Calculations on BaGeTeO6 (P-6c2) with PBEsol with ACBN0's U's yield a mean U of the most electronegative anion's p shell by ACBN0 of 7.3 eV.

With PBEsol with ACBN0's U's, we obtain for alpha-PtO$_2$ (P-3m1) a mean U of the most electronegative anion's p shell by ACBN0 of 5.0 eV.

With PBEsol with ACBN0's U's, we obtain for PdSeO3 (C2/m) a mean U of the most electronegative anion's p shell by ACBN0 of 5.6 eV.

Calculations on CuNbO$_3$F (P-1) with PBEsol with ACBN0's U's yield a mean U of the most electronegative anion's p shell by ACBN0 of 0.80 eV.

Calculations on orthorhombic ZnSnN$_2$ (Pna2$_1$) with PBEsol with ACBN0's U's yield a mean U of the most electronegative anion's p shell by ACBN0 of 5.1 eV.